[DD-PBE0 on HSE06 geometries] diamond cubic Si (Fd-3m), Ga on Si's site next to interstitial Mn, charge 0, spin 2, about Cs symmetry, nucleus: Ga with 4 Si at 2.34 to 2.47 Å and 1 Mn at 2.49 Å, part of the defect, 2.49 Å from the atom with the most spin: net spin on the atom (in its Voronoi cell) = 0.059 electrons
[rev-vdW-DF2] bare β-Ga2O3(010), ordered monolayer of the thiol C6H6S (R-SH → RS* + H*, R = phenyl, H* on a surface anion) (remark: not checked against measurements; the uncoated surface has a lower, rebuilt form; a small difference, which magnifies errors): reaction energy per added molecule (on going from 1.46 to 2.91 per nm², negative if favourable) = -2.1 eV, reaction energy per added molecule (on going from 2.91 to 4.37 per nm², negative if favourable) = -1.5 eV
[HISS] interstitial O in amorphous In-Ga-Zn-O with an In:Ga:Zn atomic ratio of 4:1:1, at a site where it rests at charge 0 as a peroxide ion, with O bonded to Zn at 2.01 Å, In at 2.21 Å, In at 2.65 Å, and O bonded to In at 2.20 Å, In at 2.26 Å (remark: a learned potential made the glass; not checked against measurements, and a related check on crystals missed; a single hole may be bound too weakly; one site in one model; includes a lasting rearrangement of the glass): transition level below conduction band (0/-1) = 0.34 eV, transition level below conduction band (-1/-2) = 1.34 eV
[ωB97M-V//ωB97X-D3(BJ)] dissociative electron attachment to gas-phase LaCl2(NiPr2) forming NiPr2⁻ and LaCl2 (remark: not checked against measurements): thermochemical threshold energy at 0 K = 3.15 eV
[r2SCAN+rVV10] 6-layer WSe2 slab in AbA CaC AbA BcB AbA BcB registry, sites lettered from the bottom, anions in capitals (remark: not checked against measurements): valence band maximum relative to the vacuum above (at Γ) = -5.086 eV, share of the valence band maximum on layer 1 from the bottom = 1 %, share of the valence band maximum on layer 2 from the bottom = 7 %, share of the valence band maximum on layer 3 from the bottom = 24 %, share of the valence band maximum on layer 4 from the bottom = 39 %, share of the valence band maximum on layer 5 from the bottom = 24 %
[r2SCAN on HSE06 geometries] α-quartz GeO2, F-F pair (FO–FO), charge -1, spin 1/2, about C1 symmetry, nucleus: Ge with 3 O at 1.81 to 1.82 Å and 1 Ge at 2.67 Å, 2.67 Å from the atom with the most spin (remark: this charge is never the stable one): quadrupole coupling eQVzz/h of ⁷³Ge = 44.8 MHz, net spin on the atom (in its Voronoi cell) = 0.283 electrons
[TASK] V_As + S near the Al2O3/In0.5Ga0.5As(001) interface with cation termination, 2.0 Å into the In0.5Ga0.5As from interface 1, the upper cation-terminated (001) face of In0.5Ga0.5As against Al2O3 (remark: one site in one model; one charge is only metastable; the same calculation in HSE06 missed its lab check): transition level above valence band of In0.5Ga0.5As (+1/0) = 1.25 eV, transition level above valence band of In0.5Ga0.5As (+1/-1) = 1.19 eV, transition level above valence band of In0.5Ga0.5As (0/-1) = 1.13 eV
[CCSD(T)//ωB97X-D3(BJ)] the gas-phase dissociation ScCl2(NMe2) → ScCl2 + NMe2 (remark: not checked against measurements): bond dissociation energy at 0 K = 4.32 eV
[r2SCAN on HSE06 geometries] β-Si3N4, Si-site Hg (HgSi), charge 0, spin 1, about Cs symmetry, nucleus: N with 2 Si at 1.71 Å and 1 Hg at 2.16 Å, 3.15 Å from the atom with the most spin: quadrupole coupling eQVzz/h of ¹⁴N = 3.68 MHz, net spin on the atom (in its Voronoi cell) = 0.472 electrons
[rev-vdW-DF2] Ir(111), with a quarter layer of O in fcc hollows (2×2), band of the C-H stretch of CH bonded to two C and Ru (the higher in wavenumber of 2 such; 7 modes per cell) at the reacting site after the step Ru(EtCp)2 → C14H17Ru* + H* (Ru(EtCp)2 dissociates at a C-H bond of an ethyl's CH3), 1.0 nm² cell (remark: the product may have lower forms): mean length of the stretching bonds = 1.090 Å
[r2SCAN+rVV10//rev-vdW-DF2] reaction Rh(EtCp)(cod)* → Rh(cod)* + (EtCp)* on Rh(111) precovered with 10.2 H per nm², 1.57 nm² cell, cod: 1,5-cyclooctadiene (remark: the same calculation in rev-vdW-DF2 missed its lab check on clean surfaces' barriers; the path may rise further; any barrier to entering the layer is left out; only an estimate, as no saddle converged; the slab's lower magnetic state isn't used): energy of the transition state relative to the gas-phase reactant = -1.42 eV
[DD-RSH-CAM] B4C (Cm), interstitial Ag (remark: a lower state may be missing; a further charge may be stable; this method missed its lab check): highest stable charge = 1 e